First-principles data

- OH-covered amorphous SiO2 (4.1 nm⁻²), etch step (*O)Si(OH)3 + H2O(g) + H2O(g) → *OH + H2O(g) + Si(OH)4(g) (H2O breaking the last Si-O back bond, with a second H2O as the proton's relay; once the site has reacted with 1 H2O), 1.45 nm² cell, Si site starting with 1.61, 1.62, 1.63 and 1.64 Å bonds to O: ωB97M-V//r2SCAN+rVV10 with a CCSD(T) cluster correction (remark: not checked against measurements; one patch of a glass that a learned potential made; one site of one small amorphous model; the surface is metastable, as it has a lower form) co-adsorption energy of both molecules before reaction (negative if bound) -1.24 eV, overall reaction energy, separated reactants to separated products 0.79 eV, final-state energy before desorption, relative to the separated reactants -0.93 eV, energy required to desorb both product molecules into the gas phase 1.73 eV
- monoclinic HfO2 (P21/c), hafnium-site silicon adjacent to hafnium-site tungsten, charge +2, atom: O with 1 W at 1.87 Å and 2 Hf at 2.30 to 2.35 Å, 1.9 Å from the defect: HSE06 ΔSCF on r2SCAN geometries (remark: such values missed their lab check) O 1s binding energy shift with respect to the corresponding site in the pristine bulk 0.43 eV, ΔEB(O 1s) relative to the perfect-crystal O site average 0.69 eV